Calculations on Ga2 S3 Se2 [C2/m] with rVV10 yield a directionally averaged hole effective mass (harmonic mean) of 0.337 mₑ, a modulus of rigidity (Hill average) of 14.36 GPa, a Young's modulus (Voigt–Reuss–Hill average) of 36.27 GPa, a Γ-point frequency of the computational cell's topmost phonon branch of 332.6 cm-1 and a Poisson's ratio (Hill) of 0.263.
Calculations on ordered Hg0.4Zn0.6S [R3m] with DFT (PBEsol) yield a directionally averaged hole effective mass (harmonic mean) of 0.218 mₑ, a modulus of rigidity (Hill average) of 24.17 GPa, a Young's modulus (Voigt–Reuss–Hill average) of 64.87 GPa, an elastic modulus C11 of 96.59 GPa and an elastic modulus C12 of 51.08 GPa.
Calculations on CdInAlTe4 [I-4] with DFT (PBEsol) yield a directionally averaged hole effective mass (harmonic mean) of 0.226 mₑ, a modulus of rigidity (Hill average) of 14.57 GPa, a Young's modulus (Voigt–Reuss–Hill average) of 37.09 GPa, an elastic modulus C11 of 39.96 GPa and an elastic modulus C12 of 16.35 GPa.
With DFT (LDA), we obtain for Al4 As3 B2 P3 [P3m1] a directionally averaged hole effective mass (harmonic mean) of 0.341 mₑ.
With MN12-L, we obtain for Be3 Cd3 Se2 Te4 [P3m1] a directionally averaged hole effective mass (harmonic mean) of 0.294 mₑ.
Calculations on LaFI2 [P63/mmc] with PBEsol+D3 yield a directionally averaged hole effective mass (harmonic mean) of 0.664 mₑ, a modulus of rigidity (Hill average) of 17.97 GPa, a Young's modulus (Voigt–Reuss–Hill average) of 45.45 GPa, an elastic modulus C11 of 89.09 GPa and an elastic modulus C12 of 37.28 GPa.
Calculations on Ba4 Ge1 S5 [I4] with MS1 (remark: doubtful: the cell isn't fully relaxed) yield a directionally averaged hole effective mass (harmonic mean) of 1.878 mₑ.
Calculations on Ag3 I4 Li1 [I-42m] with r2SCAN+D3(BJ) yield a directionally averaged hole effective mass (harmonic mean) of 0.614 mₑ.
With PBEsol+D3(BJ), we obtain for Ag2 Ba2 F2 Se1 Te1 [P4mm] a directionally averaged hole effective mass (harmonic mean) of 0.475 mₑ.
Calculations on B2 Cd1 O3 S3 Zr1 [P1] with DFT (PBEsol) (remark: doubtful) yield a directionally averaged hole effective mass (harmonic mean) of 1.926 mₑ.
With TPSS, we obtain for Cs1 F6 K1 Pb1 [P3m1] (remark: doubtful) a directionally averaged hole effective mass (harmonic mean) of 7.791 mₑ.
With DFT (r2SCAN), we obtain for Rb3YCl6 [R-3] (remark: doubtful) a directionally averaged hole effective mass (harmonic mean) of 4.908 mₑ.
With optB88-vdW, we obtain for indium arsenate [Cmcm] a directionally averaged hole effective mass (harmonic mean) of 1.742 mₑ.
With DFT (r2SCAN), we obtain for ordered In0.75Ga0.25Se0.25S0.75 [Pm] a directionally averaged hole effective mass (harmonic mean) of 0.773 mₑ.
Calculations on MgSc2ZrN4 [I-42m] with DFT (r2SCAN) yield a directionally averaged hole effective mass (harmonic mean) of 1.849 mₑ.
With DFT (r2SCAN), we obtain for Be4Se3O [P-43m] a directionally averaged hole effective mass (harmonic mean) of 0.473 mₑ, a Γ-point frequency of the computational cell's topmost phonon branch of 655.5 cm-1 and a ΔH_mix relative to BeSe (F-43m) and BeO (F-43m) of 280.1 meV per atom.
With vdW-DF3-opt1, we obtain for Bi1 In2 S2 Sb1 [Cm] (remark: doubtful) a directionally averaged hole effective mass (harmonic mean) of 0.378 mₑ.
Calculations on ScBr2Cl [P1] with DFT (r2SCAN) yield a directionally averaged hole effective mass (harmonic mean) of 1.312 mₑ.
With DFT (r2SCAN), we obtain for Be1 Hg2 Te3 [P3m1] (remark: doubtful: the gap is so narrow that the bands may be inverted) a directionally averaged hole effective mass (harmonic mean) of 0.078 mₑ.
Calculations on BaMgO2 [P4/nmm] with AK13 (remark: doubtful) yield a directionally averaged hole effective mass (harmonic mean) of 1.733 mₑ.
With DFT (r2SCAN), we obtain for ordered Sn0.8Ge0.2Te [I4] a directionally averaged hole effective mass (harmonic mean) of 0.115 mₑ.
With r2SCAN+D3(BJ)-ATM, we obtain for CuMg2AlS4 [I-42m] (remark: doubtful) a directionally averaged hole effective mass (harmonic mean) of 1.742 mₑ.
Calculations on Al2 Ba1 Po4 [I422] with r2SCAN+rVV10 yield a directionally averaged hole effective mass (harmonic mean) of 0.246 mₑ.
Calculations on Ba6 Se8 Zr1 [Fm-3m] with DFT (PBEsol) yield a directionally averaged hole effective mass (harmonic mean) of 0.622 mₑ, a modulus of rigidity (Hill average) of 21.57 GPa, a Young's modulus (Voigt–Reuss–Hill average) of 54.45 GPa, an elastic modulus C11 of 83.38 GPa, an elastic modulus C12 of 15.52 GPa and an elastic modulus C44 of 15.80 GPa.
With WC, we obtain for Ca1 Hg1 Na1 Sb1 [F-43m] a directionally averaged hole effective mass (harmonic mean) of 0.150 mₑ.
With rev-vdW-DF2, we obtain for ordered Ba1.5Sr0.5HfS4 [C2] (remark: doubtful) a directionally averaged hole effective mass (harmonic mean) of 2.162 mₑ.
Calculations on ordered Mg0.4Zn0.6Se [I-4m2] with optB86b-vdW yield a directionally averaged hole effective mass (harmonic mean) of 0.333 mₑ.
Calculations on In1 Na2 O4 Y1 [P2/m] with optB86b-vdW (remark: doubtful) yield a directionally averaged hole effective mass (harmonic mean) of 1.831 mₑ.
With DFT (r2SCAN), we obtain for Cu1 I2 K1 [I-42d] a directionally averaged hole effective mass (harmonic mean) of 0.987 mₑ.
With HISS, we obtain for Li3Cl2At [Imm2] (remark: doubtful) a directionally averaged hole effective mass (harmonic mean) of 0.758 mₑ.
With r2SCAN+D3(BJ)-ATM, we obtain for ordered RbKSe0.5S0.5 [Pmn2_1] a directionally averaged hole effective mass (harmonic mean) of 1.718 mₑ and a ΔH_mix relative to RbKS (Pnma) and RbKSe (Pnma) of 3.072 meV per atom.
Calculations on Be1 H1 Sb1 Sr1 [P3m1] with DFT (PBEsol) yield a directionally averaged hole effective mass (harmonic mean) of 0.628 mₑ, a modulus of rigidity (Hill average) of 42.91 GPa, a Young's modulus (Voigt–Reuss–Hill average) of 101.5 GPa, an elastic modulus C11 of 131.2 GPa and an elastic modulus C12 of 26.43 GPa.